First-principles data

harmonic transition-state theory on r2SCAN+rVV10//rev-vdW-DF2 gives the reaction CH3CH(CH3)OH* → CH3CH(CH2)OH* + H* on Mo(110) precovered with 2.3 acac per nm² (1.75 nm² cell, acac: acetylacetonate) (remark: the same calculation in rev-vdW-DF2 missed its lab check on clean surfaces' barriers; the layer has a lower arrangement that the search missed; may be too fast, as any rise to the separated fragments isn't counted) a 200 °C forward rate constant, log10(k/s⁻¹) of 6.0, a 300 °C forward rate constant, log10(k/s⁻¹) of 7.2 and a 400 °C forward rate constant, log10(k/s⁻¹) of 8.0.
harmonic transition-state theory on rev-vdW-DF2 predicts that the reaction Ru(Me-amd)2(CO)2* + H* → Ru(Me-amd)(CO)2* + HMe-amd* on Ru(0001) precovered with 10.1 H per nm² (1.59 nm² cell, HMe-amd: N,N'-dimethylacetamidine, Me-amd: N,N'-dimethylacetamidinate) (remark: this method missed its lab check on clean surfaces' barriers; the search may have missed a lower arrangement of the layer; the barrier may be too low, as DFT didn't follow the whole path; may be too fast, as any rise to the separated fragments isn't counted) has a log10 of the forward rate constant in site⁻¹ s⁻¹ at 200 °C and unit coverages of 0.9, a log10 of the forward rate constant in site⁻¹ s⁻¹ at 300 °C and unit coverages of 3.4 and a log10 of the forward rate constant in site⁻¹ s⁻¹ at 400 °C and unit coverages of 5.2.
harmonic transition-state theory on rev-vdW-DF2 gives CH3C(O)CHC(CH2)O_ads → CH3CCHC(CH2)O_ads + O_ads on aluminum-terminated Ni2Al3(10-11) (remark: this method missed its lab check on barriers) a 200 °C forward rate constant, log10(k/s⁻¹) of 8.4, a 300 °C forward rate constant, log10(k/s⁻¹) of 9.3, a 400 °C forward rate constant, log10(k/s⁻¹) of 10.0 and a log10 of the backward rate constant in site⁻¹ s⁻¹ at 300 °C and unit coverages of 1.5.
harmonic transition-state theory on rev-vdW-DF2 gives the step with initial state cyclo[CCCHCHCH]* and final state CCHCHCHC* on Ir (100) (remark: this method missed its lab check on barriers) a 200 °C forward rate constant, log10(k/s⁻¹) of 4.6, a 300 °C forward rate constant, log10(k/s⁻¹) of 6.3, a 400 °C forward rate constant, log10(k/s⁻¹) of 7.5 and a log₁₀ of the backward rate constant kb (s⁻¹) at 300 °C of 2.7.
harmonic transition-state theory on r2SCAN+rVV10//rev-vdW-DF2 predicts that the reaction Rh(cod)(Cp)* → Rh(cod)* + (Cp)* on Rh(211) precovered with 11.2 H per nm² (1.78 nm² cell, cod: 1,5-cyclooctadiene) (remark: the same calculation in rev-vdW-DF2 missed its lab check on clean surfaces' barriers; an adsorbate's ring lies on the surface, and has nearly left its metal; the barrier may be too high, as the path starts above the reactants' lowest state; the slab's lower magnetic state isn't used; may be too fast, as any rise to the separated fragments isn't counted) has a 200 °C forward rate constant, log10(k/s⁻¹) of 3.6, a 300 °C forward rate constant, log10(k/s⁻¹) of 5.1 and a 400 °C forward rate constant, log10(k/s⁻¹) of 6.2.